Simulation summary

Sc$_2$SeS$_2$ (Immm), electron carriers by HSE06 + SOC -> thermopower S with 1e+18 carriers/cm³ at 300 K -435 uV/K, thermopower S with 1e+19 carriers/cm³ at 300 K -244 uV/K, thermopower S with 1e+20 carriers/cm³ at 300 K -111 uV/K, thermopower S with 1e+21 carriers/cm³ at 300 K -66 uV/K
ZnInGaSeS$_3$ (P1) by r2SCAN -> volume per atom 23.6 Å³ per atom